{"formula": "TaPd6Ga", "sg": "No. 123", "xc": "DFT (r2SCAN)", "ε″ (interband, 3 eV)": 20, "ε″ (interband, 5 eV)": 7.3}